Formula, Space group, Method, Result
Zn2Ge, "Fm-3m, cubic", PBEsol, bulk modulus B 73 GPa
Y4CdSe7, "Cm, monoclinic", PET-OMat-S (machine-learned potential), cell volume per atom 25.9 Å3/atom